Calculated properties

gas-phase dissociative electron attachment e⁻ + ZrCl(NMe2)2 → Zr(NMe2)2 + Cl⁻
functional: PBE0-D3(BJ)//ωB97X-D3(BJ)
remark: not checked against measurements; a ground state's spin is unsure
0 K thermochemical threshold energy: 1.93 eV

PtF2⁻ formation by electron attachment to gas-phase PtOF2 with loss of a neutral oxygen atom
functional: ωB97M-V//ωB97X-D3(BJ)
remark: not checked against measurements
0 K thermochemical threshold energy: -0.91 eV

gas-phase dissociative electron attachment e⁻ + WO2(OiPr)2 → WO(OiPr)2 + O⁻
functional: B2GP-PLYP-D3(BJ)//ωB97X-D3(BJ)
remark: not checked against measurements
0 K thermochemical threshold energy: 5.74 eV

the gas-phase ion-pair formation e⁻ + Ti(NMe2)(OH)3 → Ti(OH)3⁺ + NMe2⁻ + e⁻
functional: B2GP-PLYP-D3(BJ)//ωB97X-D3(BJ)
remark: not checked against measurements
0 K thermochemical threshold energy: 9.96 eV

gas-phase ion-pair formation e⁻ + ZnEt2(NHMe2) → ZnEt(NHMe2)⁺ + C2H5⁻ + e⁻
functional: r2SCAN-D4//ωB97X-D3(BJ)
remark: not checked against measurements
0 K thermochemical threshold energy: 7.86 eV

gas-phase dissociative ionization e⁻ + V(OMe) → V⁺ + OCH3 + 2 e⁻
functional: PBE0-D3(BJ)//ωB97X-D3(BJ)
remark: not checked against measurements
0 K thermochemical threshold energy: 10.50 eV

gas-phase dissociative ionization e⁻ + SiEt2Cl → SiEtCl⁺ + C2H5 + 2 e⁻
functional: CCSD(T)//ωB97X-D3(BJ)
remark: not checked against measurements
0 K thermochemical threshold energy: 10.66 eV

gas-phase dissociative electron attachment e⁻ + SnEtCl2 → SnEtCl⁻ + Cl
functional: ωB97M-V//ωB97X-D3(BJ)
remark: not checked against measurements
0 K thermochemical threshold energy: 1.39 eV

InF⁺ + O + 2e⁻ channel in electron ionization of gaseous InOF
functional: r2SCAN-D4//ωB97X-D3(BJ)
remark: not checked against measurements
0 K thermochemical threshold energy: 12.07 eV

gas-phase dissociative electron attachment e⁻ + tBuSH → tBu⁻ + SH, parent molecule: tert-butanethiol
functional: ωB97M-V//ωB97X-D3(BJ)
remark: not checked against measurements
0 K thermochemical threshold energy: 3.18 eV

ionizing electron–Mo(C2H4)(CO)2 collision producing Mo(CO)2 + C2H4⁺ + 2e in the gas phase
functional: PBE0-D3(BJ)//ωB97X-D3(BJ)
remark: not checked against measurements; a ground state's spin is unsure
0 K thermochemical threshold energy: 12.20 eV

ZrH + Cl⁻ channel of DEA to gaseous ZrHCl
functional: CCSD(T)//ωB97X-D3(BJ)
remark: not checked against measurements; a ground state's spin is unsure
0 K thermochemical threshold energy: 1.78 eV

GeFCl2⁻ formation by electron attachment to gas-phase GeF2Cl2 with loss of a neutral fluorine atom
functional: r2SCAN-D4//ωB97X-D3(BJ)
remark: not checked against measurements
0 K thermochemical threshold energy: 1.37 eV

gas-phase dissociative ionization e⁻ + Ru(CO)3(NMe3) → Ru(CO)3⁺ + NMe3 + 2 e⁻
functional: PBE0-D3(BJ)//ωB97X-D3(BJ)
remark: not checked against measurements
0 K thermochemical threshold energy: 9.03 eV

gas-phase dissociative ionization e⁻ + SbEt2 → SbEt + C2H5⁺ + 2 e⁻
functional: B2GP-PLYP-D3(BJ)//ωB97X-D3(BJ)
remark: not checked against measurements
0 K thermochemical threshold energy: 10.15 eV

the gas-phase ion-pair formation e⁻ + SbO2F → SbOF⁺ + O⁻ + e⁻
functional: ωB97M-V//ωB97X-D3(BJ)
remark: not checked against measurements; unsure, as CCSD(T) disagrees
0 K thermochemical threshold energy: 10.72 eV